At the DFT-PBEsol level, Ru8SiGe3 (space group Pm) shows a N(E) within ~0.4 eV of E_F of 0.848 states/eV per atom and a ΔE_mix vs. Pnma Ru₂Si and Pnma Ru₂Ge of 3.644 meV/atom.

According to rev-vdW-DF2, neutral antisite calcium on the tin sublattice (Ca_Sn) in tetragonal Ca₄SnP (space group No. 123) (24 atoms per supercell) has a N(E) within ~0.4 eV of E_F of 0.603 states/eV per atom.